Simulation summary

formula & symmetry & theory & nearest neighbours (Pt–Ge) [Å] & nearest neighbours (Ir–Ge) [Å] & nearest neighbours (Y–Ge) [Å] \\
\hline
YIrPtGe2 & P4/nmm & r2SCAN & 2.43 & 2.47 & 3.18 \\